* scandium orthoaluminate (R32), phosphorus incorporated on the oxygen sublattice (P$_{O}$) (next to 2 Al and 2 Sc), 1 out of 24: GGA-PBE lattice constant a 5.145 Å, lattice constant c 14.12 Å, mean distance from the doped site to its 4 nearest neighbours 2.346 Å, change in volume per atom 5.199 %
* CdCl2-type manganous chloride, two-dimensional (2D) nanosheet, 3-layer: r²SCAN (remark: not the ground state) largest spin moment on one atom 4.528 μB
* Mg3Zn5O8 (P3m1), La substituting for Mg (site 1 of 3), 1 in 9: GGA-PBEsol lattice constant a 3.312 Å, lattice constant c 20.57 Å, mean distance from the doped site to its 4 nearest neighbours 2.283 Å, change in volume per atom 2.992 %
* GaCsS$_{2}$-mC16, neutral cesium vacancy (V$_{Cs}$), periodic cell with 32 atoms: r²SCAN largest spin moment on one atom 0.066 μB